r²SCAN predicts that ZrHfSi2As2 (P4mm, tetragonal) (on the lattice of HfZrGe2As2) has a room-temperature resistivity of 25.0 μΩ·cm.